DFT results

Task: estimate the PBEsol on HSE06 geometries result for a complex of a Li interstitial defect and a Mg-for-Si substitution in alpha-quartz silica (P3$_2$21) (defect charge 0, electron spin 1/2, point symmetry ~C1).
Answer: net unpaired spin on all lithium atoms combined 0.00 electrons, net unpaired spin on all magnesium atoms combined 0.00 electrons, net unpaired spin on all oxygen atoms combined 1.01 electrons and net unpaired spin on all silicon atoms combined -0.01 electrons